DFT results

r2SCAN+rVV10 predicts that orthorhombic InSr₂TeS₅ (space group Cmc2₁) has a ⟨q_Bader⟩(Sr) of 1.56 e, a ⟨q_Bader⟩(In) of 1.29 e, a ⟨q_Bader⟩(Te) of 0.91 e and a ⟨q_Bader⟩(S) of -1.06 e.
r2SCAN+rVV10 predicts that cubic Sn₂Ba₆OS (space group Fm3̄m) has a ⟨q_Bader⟩(Ba) of 1.22 e, a ⟨q_Bader⟩(Sn) of -2.18 e, a ⟨q_Bader⟩(O) of -1.49 e and a ⟨q_Bader⟩(S) of -1.48 e.
r2SCAN meta-GGA predicts that orthorhombic AlAu₆Sc₅ (space group Immm) has a ⟨q_Bader⟩(Sc) of 1.65 e, a ⟨q_Bader⟩(Au) of -1.64 e and a ⟨q_Bader⟩(Al) of 1.60 e.
r2SCAN meta-GGA gives Co2AsP (space group Pmn21) a ⟨q_Bader⟩(Co) of 0.22 e, a ⟨q_Bader⟩(As) of -0.14 e and a ⟨q_Bader⟩(P) of -0.30 e.
r2SCAN meta-GGA gives V4CrAl (space group P2/m) a ⟨q_Bader⟩(V) of 0.17 e, a ⟨q_Bader⟩(Cr) of -0.35 e and a ⟨q_Bader⟩(Al) of -0.31 e.
r2SCAN meta-GGA gives Sr4F9 (space group I4/mmm) a ⟨q_Bader⟩(Sr) of 1.73 e and a ⟨q_Bader⟩(F) of -0.77 e.
r2SCAN+rVV10 predicts that C15H11AgCl3N5O3 (space group P-1) has a ⟨q_Bader⟩(Ag) of 0.66 e, a ⟨q_Bader⟩(C) of 0.16 e, a ⟨q_Bader⟩(O) of -0.58 e, a ⟨q_Bader⟩(N) of -0.40 e, a ⟨q_Bader⟩(H) of 0.12 e and a ⟨q_Bader⟩(Cl) of -0.19 e.
r2SCAN meta-GGA predicts that monoclinic Ir₄Ni₃Mo₂ (space group C2/m) has a ⟨q_Bader⟩(Mo) of 1.09 e, a ⟨q_Bader⟩(Ni) of 0.05 e and a ⟨q_Bader⟩(Ir) of -0.58 e.